Calculated properties

At the r²SCAN0 level, rhombohedral Al1 Bi1 Fe2 O6 in R3 shows a computed band gap Eg of 3.94 eV.
At the WC level, cubic Hf1 O6 Sn2 Ti1 in Fm-3m shows a computed band gap Eg of 1.73 eV.
According to PBE0@PBE, orthorhombic Al1 Cs1 Se1 Te1 in Fmmm (+3% strain along [010], no Poisson relaxation) has a computed band gap Eg of 3.72 eV.
According to HSE06@PBE, cubic C4 Si3 Sn1 in P-43m (external pressure of 12 GPa) has a computed band gap Eg of 2.59 eV.
According to LDA (VWN), delafossite silver cobaltite in R-3m has a computed band gap Eg of 0.00 eV.
According to HSE06@PBE, an atomically thin sheet of SnO (tin(II) oxide) has a computed band gap Eg of 3.30 eV.
At the GGA-PBEsol level, cubic Ni1 Ti2 in Fd-3m (uniaxial strain ε = -1.2% along [001]) shows a computed band gap Eg of 0.00 eV.
At the LDA level, InGa3TeSe3 in P3m1 (-2.4% biaxial strain in the (0001) plane) shows a computed band gap Eg of 0.61 eV.
At the HSEsol level, Au2P3 in C2/m (at 6 GPa) shows a computed band gap Eg of 0.00 eV.
At the HSE06@PBE level, BaTe3 in P-421m shows a computed band gap Eg of 1.13 eV.
At the HSE level, trigonal As2 In4 P1 Sb1 in P3m1 shows a computed band gap Eg of 0.00 eV.
According to optB88-vdW, tetragonal Pb1 S1 Sn1 Te1 in P4/mmm (external pressure of 3 GPa) has a computed band gap Eg of 0.00 eV.